{"formula": "gas-phase dissociative ionization e⁻ + BCl2(iPr-amd) → BCl(iPr-amd) + Cl⁺ + 2 e⁻", "case": "iPr-amd: N,N'-diisopropylacetamidinato", "xc": "ωB97M-V//ωB97X-D3(BJ)", "remark": "not checked against measurements", "0 K thermochemical limit for the reaction [eV]": 17.51}
{"formula": "the gas-phase protolysis TiCp(OH)Cl2 + H2O → TiCp(OH)2Cl + HCl", "xc": "ωB97X-D3(BJ)", "distance between the newly bonded Ti and O atoms in the first product [Å]": 1.79, "Mayer's bond order for the new titanium-oxygen bond in the first-listed product": 1.15, "Hirshfeld stockholder charge on the first product's titanium atom [e]": 0.47, "d(H–Cl) of the new bond in the second product [Å]": 1.28, "Mayer's bond order for the new hydrogen-chlorine bond in the second-listed product": 0.99}
{"formula": "bare CoO(100) surface", "case": "reaction Co* + CH3COOH(g) → Co(CH3COO)* + H* (on O) at a top Co atom (originally bonded to 5 O), cell area 1.42 nm²", "xc": "RPBE//r2SCAN+rVV10", "remark": "not checked against measurements", "ligand-uptake reaction energy [eV]": -0.48}
{"formula": "w-aluminum nitride", "case": "tungsten at the aluminum position (W_{Al}), charge 0, spin 3/2, about Cs symmetry, nucleus: Al with 4 N at 1.87 to 1.90 Å, 3.1 Å from the atom with the most spin, mean of 2 alike", "xc": "PBEsol on HSE06 geometries", "remark": "the ground state is unsure; the isotropic part lacks core polarization", "a_iso(²⁷Al) [MHz]": 9.50, "axial part b of the aluminum-27 hyperfine interaction (A∥ = A_iso + 2b) [MHz]": 0.71}
{"formula": "dissociation of adsorbed NbF5 into adsorbed NbF4 and F on the I-covered, Si-terminated NbSi2(10-12) surface (5.2 I nm⁻²)", "case": "A = 1.53 nm²", "xc": "RPBE//rev-vdW-DF2", "remark": "the saddle is mainly another motion than the bond's breaking; the reactant is unbound in this method, so this means little", "activation energy from the adsorbed reactant [eV]": 0.16}
{"formula": "HfF4 surface with (100) orientation", "case": "ligand transfer F* + SiBr4 → Br* + SiFBr3, which hands Br to a top Hf atom (originally bonded to 6 F), cell area 1.52 nm²", "xc": "r2SCAN+rVV10", "remark": "not checked against measurements", "relative energy of the most stable bound configuration found, referenced to the separated reactants [eV]": -0.92}
{"formula": "the gas-phase silylation Sc(N(CH3)2)3 + SiH4 → Sc(N(CH3)2)2(SiH3) + HN(CH3)2", "xc": "transition-state theory with Eckart tunneling on ωB97M-V//ωB97X-D3(BJ)", "remark": "not checked against measurements", "log10 of the bimolecular rate constant in cm³/(molecule·s) at 100 °C (high-pressure limit)": -20.4, "log10 of the bimolecular rate constant in cm³/(molecule·s) at 200 °C (high-pressure limit)": -18.5, "log10 of the bimolecular rate constant in cm³/(molecule·s) at 300 °C (high-pressure limit)": -17.4, "log10 of the bimolecular rate constant in cm³/(molecule·s) at 400 °C (high-pressure limit)": -16.6}
{"formula": "GaN(10-10) surface with each top-layer Ga capped by one NH2 and each top-layer N by one H", "case": "band of the Ga-N stretch of NH bonded to Ga and Si (mixed with the Si-N stretch of NH bonded to Ga and Si; one mode per cell) at the reacting site after the step N-H* + SiMe3(NMe2) → N-SiMe3* + HNMe2, simulation cell of 1.0 nm²", "xc": "PBEsol", "remark": "not checked against measurements; another conformer than in r2SCAN+rVV10; the product may have lower forms", "out-of-plane IR intensity per cell [km/mol]": 0.1}